DFT results

| Crystal | Symmetry | Method | Resistivity at 300 K of a square wire 8 nm wide in r2SCAN [μΩ cm] |
|---|---|---|---|
| Zr2Zn2In | Cmmm | r2SCAN | 45.3 |